Computed values

Within r²SCAN molecular dynamics, the recoil ejection of Hf from the surface of reconstructed clean m-HfO₂(001) surface, subsequently with S substituted for O at 11.4 nm⁻² (Hf launched straight out along the surface normal, E_recoil = 21.3 eV, 2×Hf-O + 5×Hf-S bonds, 1.36 Å under the highest atom, A = 1.06 nm², T = 0 K, one run) is found to have a rise in potential energy 89.97 fs into the simulation of 8.97 eV, a rise in potential energy 108.99 fs into the simulation of 11.51 eV, a rise in potential energy 129.56 fs into the simulation of 13.43 eV, a rise in potential energy 161.64 fs into the simulation of 14.06 eV, a rise in potential energy 260.75 fs into the simulation of 12.59 eV and a rise in potential energy 319.02 fs into the simulation of 14.32 eV.

Within ωB97X-D3(BJ), the TS of the oxidative addition IrCl₃(g) + SiH₂Cl₂(g) → IrH(SiHCl₂)Cl₃(g) (step 1 of 2 along the triplet reaction coordinate) is found to have a Si–H distance (bond broken in the reaction) of 1.49 Å, a Si-H MBO (bond broken on reaction) of 0.88, an Ir-Si bond distance (bond that forms during the reaction) of 2.96 Å, a Mayer bond index of the Ir-Si bond that the reaction creates of 0.08, an Ir-H bond distance (bond that forms during the reaction) of 2.29 Å and a Mayer bond index of the Ir-H bond that the reaction creates of 0.07.

Within HISS, a complex of a N atom occupying a C lattice site and an O atom occupying a C lattice site (N_C–O_C) in 4H-SiC (hexagonal and quasi-cubic C sites, net spin 1 μB at charge 0 and 0 μB at charge -1, metastable configuration at charge -1) (remark: one charge is never the lowest (negative U); this method missed its lab check) is found to have a (0/1-) CTL above the VBM of 3.50 eV and a (0/1-) CTL below the CBM of 0.18 eV.

Within r²SCAN+rVV10, polar orthorhombic (Pca21) HfO2 with N on 3.12% of the anion sites and F on 3.12% of the anion sites (stress-free, Hf32O60N2F2 cell, uniform polarization reversal through the tetragonal structure) (remark: the tetragonal structure is distorted) is found to have a mean distance moved by the anions relative to the cations of 0.562 Å and an effective charge per anion over the polarization reversal path of -1.88 e.

A complex of a Mo atom occupying an In lattice site and a F interstitial (Mo_In–Fᵢ) in bixbyite In₂O₃ (Ia3̄) (charge 0, spin 1, on the In site with 6 O at a mean 2.19 Å, about C1 symmetry, nucleus: In with 6 O at 2.11 to 2.21 Å, 3.41 Å from the atom with the most spin) was studied in DD-PBE0 on HSE06 geometries (remark: the isotropic part lacks core polarization), where its indium-115 isotropic HFC constant equals 74.3 MHz and its ¹¹⁵In dipolar hyperfine coupling T (A∥ = A_iso + 2T) equals 0.94 MHz.

Within HSE06 ΔSCF on r²SCAN+rVV10 geometries, an F atom (in CHF2; bonded to C; accepting an H bond from N; one of 2 alike) of reacted CF2 (turned into CHF2 (with H from the slab, on N)) on Si(100)-(2×1), with one NH2 and one H on each dimer, and every NH2 on the same side of the row (coverage 0.85 per nm²) (remark: not checked against measurements; other products may be lower) is found to have a F 1s XPS chemical shift referenced to the F atom bonded to C in the free CF₂ molecule of -4.44 eV.

Within DFT-PBEsol, interstitial Fe in rutile SnO2 (P42/mnm) (charge +2, 4 unpaired electrons) is found to have a radial distance R of the 2 nearest O atoms from Fe of 1.90 Å, a Fe–O bond-stretching stiffness for each of the 2 O atoms closest to Fe of 11.6 eV/Å², an iron–oxygen separation for the 3rd to 6th closest neighbouring oxygen atoms of 2.20 Å, a k_stretch(Fe–O) for the 3rd–6th nearest O of 1.7 eV/Å², a radial distance R of the 2 nearest Sn atoms from Fe of 2.63 Å and a Fe–Sn bond-stretching stiffness for each of the 2 Sn atoms closest to Fe of 6.0 eV/Å².

Within r²SCAN on r²SCAN+rVV10 geometries, a surface O atom (bonded to Si, and to Ru of the adsorbate; 0.5 Å below the adsorbate-free surface's top heavy atom; one of 2 alike) beside the adsorbed product of the step O-H* + O-Ru(C5H5)* → (O)2Ru* + CpH (earlier: RuCp2 binds at O-H and loses Cp as CpH) on am-SiO₂ with a surface OH concentration of 4.1 per nm² (coverage = 0.69/nm2) (remark: one small patch, and a learned potential made the glass; the surface is metastable, as it has a lower form; the product may have lower forms) is found to have a ground-state partial charge on O from Bader analysis of -1.32 e, a final-state partial charge on O from Bader analysis, including the charge of the core hole of -0.79 e, an O atomic spin moment (ground state) of 0.18 μB, a local spin moment m_s(O) with the core hole present of 0.05 μB and a max–min spread in initial-state O 1s chemical shifts among like atoms of 0.12 eV.

Within optB88-vdW//rev-vdW-DF2, (CH3)3CNH2 adsorbed on Ru(0001) precovered with 5.9 Cl per nm² (1.02 nm² cell) (remark: the same calculation in rev-vdW-DF2 missed its lab check on clean surfaces) is found to have a ΔE_ads (negative for stable adsorption) of -1.45 eV and an E_ads − E_ads(clean surface), positive if weaker of 0.03 eV.

The ligand transfer F* + Ga(CH3)3 → CH3* + GaF(CH3)2, which hands CH3 to a top Al atom (originally bonded to 4 F and 2 O) on amorphous AlOF (1.39 nm² cell) was studied in r²SCAN+rVV10 (remark: this method missed its lab check on barriers; a higher saddle may lie on the way; a lower path may exist; a more strongly bound state lies off this path; one site of one small amorphous model; the barrier may be largely the molecule's release from another site; the ligand ends on another atom; the starting site has a lower form), where its overall activation barrier including product desorption (maximum energy increase from any state to a subsequent one) equals 1.89 eV.

A complex of a F atom occupying an O lattice site and a Ti atom occupying a Zr lattice site (F_O–Ti_Zr) in monoclinic ZrO₂ (charge 0, spin 1/2, on the O site with 3 Zr at a mean 2.09 Å, about C1 symmetry, nucleus: O with 1 Ti at 2.03 Å and 2 Zr at 2.05 to 2.11 Å, 2.03 Å from the atom with the most spin) was studied in DFT-HSE06, where its a_iso(¹⁷O) equals 3.93 MHz, its anisotropic part b of the ¹⁷O hyperfine interaction (A∥ = a_iso + 2b) equals -2.11 MHz, its oxygen-17 quadrupole coupling constant (QCC) equals -1.23 MHz, its EFG asymmetry parameter η equals 0.46, its net unpaired spin inside the atomic Voronoi polyhedron equals 0.015 electrons and its spin-up minus spin-down s occupation in the atom's PAW sphere equals -0.001 electrons.

Within ωB97M-V//ωB97X-D3(BJ), the gas-phase ligand exchange Ni(Me-amd)2 + AlH3 → NiH(Me-amd) + AlH2(Me-amd) (Me-amd: N,N'-dimethylacetamidinate) (remark: not checked against measurements) is found to have a H(TS) − H(separated reactants) at 298 K for triplet step 2 of 2 of -155.5 kJ mol⁻¹.

An O atom (bonded to 3 In and 1 Zn at 2.11 to 2.31 Å) in amorphous In-Zn oxide (In:Zn = 5:1) (defect-free, quenched sample 5) was studied in DFT-r2SCAN (remark: such values missed their lab check; a learned potential made the glass), where its ¹⁷O quadrupole coupling constant (C_Q) equals 3.27 MHz and its EFG asymmetry parameter η equals 0.43.

the decomposition of adsorbed PH₃ to adsorbed PH₂ and adsorbed H on the silicon-terminated (101̄1) face of hexagonal MoSi₂ was studied in r²SCAN+rVV10//rev-vdW-DF2 (remark: the same calculation in rev-vdW-DF2 missed its lab check), where its energy barrier for the surface reaction from the adsorbed initial state equals 0.52 eV and its E_TS − E(gas-phase reactant) equals -0.61 eV.

the fourth intermediate in the aqueous cleavage of the Si-N bond of SiF3-N(SiH3)2 (a cluster model of silicon nitride) by water (2 further explicit waters, in pure water, associative path; at this point: adduct) was studied in ωB97M-V/SMD//B3LYP-D4, where its Si-N Wiberg bond order (bond to the leaving group) equals 0.44, its IAO-derived charge of the silicon center equals 2.00 e, its q_IAO(leaving N) equals -1.12 e and its WBI(Si–O, new bond) equals 0.71.

the reaction Ni(CH3C(CH2)CH3)Cl* → NiCl* + CH3C(CH2)CH3* on Al-terminated NiAl(100) was studied in harmonic transition-state theory on RPBE//rev-vdW-DF2 (remark: the barrier may be too low, as DFT didn't follow the whole path), where its log10 k_b (s⁻¹ per site, unit coverages) at 300 °C equals 4.0.

SiH₃N(CH₃)₂ on the Ni/Si-terminated (111) surface of NiSi at an initial CO coverage of 8.6 nm⁻² (surface cell area 1.16 nm²) was studied in rev-vdW-DF2 (remark: the surface itself rearranges), where its Bader charge on the adsorbate (net) equals 0.10 e, its Δφ on adsorption equals -0.46 eV and its highest harmonic vibrational frequency of the adsorbate equals 3021 cm⁻¹.

Within PBEsol ΔSCF on HSE06 geometries, a Ge atom (bonded to 4 Si at 2.39 to 2.54 Å; 2.3 Å from the defect's centre; 0.5 Å into the Si0.75Ge0.25 from the interface) at a Ge vacancy (charge -1; spin moment 1 μB; 2.1 Å into the Si0.75Ge0.25 from the interface) in a stack of SiO₂/Si₀.₇₅Ge₀.₂₅(001) system with the in-plane lattice parameter fixed to that of Si (remark: atoms' shifts narrowly missed their lab check; one small model of the interface; the alloy is an ordered stand-in; the mean of any spin-split line) is found to have a Ge 2p core-level shift (CLS) referenced to the same atom in the defect-free cell of -0.51 eV.

*HI → *H + *I on Ir(111), I precoverage 5.8 atoms/nm² (surface cell area 1.03 nm²) was studied in harmonic transition-state theory on r²SCAN+rVV10//rev-vdW-DF2 (remark: the same calculation in rev-vdW-DF2 missed its lab check on clean surfaces' barriers; any barrier to entering the layer is left out), where its log₁₀ of the reaction probability per gas-surface collision at 300 °C, without blocking by the layer equals 0.0.

C on O's site next to Zr on Al's site in alpha-Al2O3 (R-3c) (charge 0, spin 1/2, about C1 symmetry, nucleus: Al with 5 O at 1.87 to 2.05 Å and 1 C at 1.92 Å, 1.92 Å from the atom with the most spin) was studied in r²SCAN on HSE06 geometries (remark: the isotropic part lacks core polarization), where its ²⁷Al isotropic hyperfine coupling constant equals -37.3 MHz and its ²⁷Al dipolar hyperfine coupling b (A_∥ = a_iso + 2b) equals 0.57 MHz.

Within DFT-HSE06, W on Hf's site next to a vacancy of Zr in HfZrO4 (Pc) (polar orthorhombic phase, Hf and Zr in alternate (001) planes, charge -3, spin 1/2, about C1 symmetry, nucleus: W with 7 O at 1.77 to 2.50 Å, part of the defect and with the most spin) is found to have a net unpaired spin inside the atomic Voronoi polyhedron of 0.767 electrons, a spin-up minus spin-down s occupation in the atom's PAW sphere of 0.049 electrons, a local p-channel spin population (PAW-sphere projection) of 0.002 electrons and a d-orbital spin population in the atom's PAW sphere of 0.742 electrons.

one Mo atom adsorbed on the Au(111) slab with an applied equibiaxial tensile strain of 1.5% was studied in transition-state theory on PBEsol with r²SCAN+rVV10's prefactor (remark: not checked against measurements; the prefactor is assumed, and may be tenfold off), where its exchange rate per path with a surface atom at 25 °C equals 11000 s⁻¹, its exchange rate per path with a surface atom at 100 °C equals 510000 s⁻¹, its exchange rate per path with a surface atom at 250 °C equals 3.9e+07 s⁻¹ and its exchange rate per path with a surface atom at 400 °C equals 4.3e+08 s⁻¹.

interstitial O in amorphous In-Zn oxide (In:Zn = 2:1) (at a site where it rests at charge 0 as a peroxide ion, with O bonded to Zn at 2.02 Å, In at 2.31 Å, and O bonded to In at 2.12 Å, Zn at 2.15 Å, Zn at 2.16 Å) was studied in DFT-r2SCAN (remark: a learned potential made the glass; not checked against measurements, and a related check on crystals missed; a single hole may be bound too weakly; one site in one model; includes a lasting rearrangement of the glass; a lower form of another sort isn't counted), where its (1-/2-) CTL below the CBM equals 0.63 eV and its (1-/2-) CTL above the VBM equals 0.15 eV.

Within DD-PBE0 on HSE06 geometries, a complex of a Ca atom occupying a Ga lattice site and a Fe atom occupying a Ga lattice site (Ca_Ga–Fe_Ga) in Ga1 N1 (charge -1, spin 5/2, about Cs symmetry, nucleus: Ga with 4 N at 1.90 to 1.96 Å, 3.21 Å from the atom with the most spin, mean of 2 alike) (remark: the isotropic part lacks core polarization) is found to have a ⁶⁹Ga isotropic hyperfine coupling of 9.91 MHz and a dipolar hyperfine coupling T(⁶⁹Ga) (A∥ = A_iso + 2T) of 1.57 MHz.